Calculated properties

The reaction Mo(NtBu)2(NMe2)* + H2 → MoH(NtBu)(NHtBu)(NMe2)* on amorphous HfO2 with 6.7 OH per nm², carrying the product of O-H* + Mo(NtBu)2(NMe2)2 → O-Mo(NtBu)2(NMe2)* + HNMe2 (2.39 nm² cell, gas at 10 Pa) was studied in transition-state theory on ωB97M-V//r2SCAN+rVV10 (remark: not checked against measurements; one patch of a glass that a learned potential made; other bonds change too; the reference surface relaxed to a lower form; with estimated vibrations), where its Arrhenius activation energy of the reaction from the adsorbed state (250 °C) equals 1.47 eV, its log10 of the rate constant of the reaction from the adsorbed state in s⁻¹ (250 °C) equals -4.0, its log10 of the reverse rate constant in s⁻¹ (250 °C) equals 0.6 and its log10 of the forward rate per site in s⁻¹, ignoring the reverse reaction (250 °C) equals -11.5.
The reaction Hf(OiPr)4 → HfC12H28O4(H)* (in which the surface's Si-H bond parts, with what it took from the surface in brackets; Hf(OiPr)4 = tetraisopropoxohafnium) on Si(100)-(2×1), with one H on each dimer atom (2.36 nm² cell) was studied in r2SCAN+rVV10 (remark: not checked against measurements; other bonds change too), where its reaction energy (from the separated reactants to the adsorbed products) equals -0.44 eV.
Within ωB97M-V//r2SCAN+rVV10, the reaction Ru(tmm)(CO)3 → Ru(tmm)(CO)2* + CO (Ru(tmm)(CO)3 = tricarbonyl(trimethylenemethane)ruthenium) at a full inhibitor layer of (dimethylamino)dimethyl(octyl)silane (bound by SiMe2(nOct)(NMe2) + H* → SiC10H23* + C2H7N; 2.8 per nm²), less one molecule per cell, on a-SiO2 (4.1 OH/nm²) (simulation cell cross-section 1.45 nm²) (remark: not checked against measurements; an unconfirmed saddle; one patch of a glass that a learned potential made; the reference layer relaxed to a lower form; the slab has a lower form) is found to have a transition-state energy (relative to the separated reactants) of 0.98 eV, an activation barrier (from the adsorbed state) of 1.77 eV and a shift of the transition-state energy by the inhibitor (inhibited less uninhibited surface, each at its best site) of 0.14 eV.
TaCl5 adsorbed on a full inhibitor layer of butanethiol (bound by BuSH → C4H9S* + ½ H2; 6.1 per nm²), less one molecule per cell, on bare W(110) surface (surface cell area 1.48 nm², p = 10 Pa) was studied in transition-state theory on r2SCAN+rVV10 (remark: not checked against measurements; it binds more strongly between the inhibitors; rates may be too high at low temperature; the adsorbed precursor is ionized, so this holds only at about one per cell; the reference layer relaxed to a lower form; with estimated vibrations), where its log10 of the equilibrium fractional coverage by the intact molecule, ignoring reactions (400 °C) equals -6.2.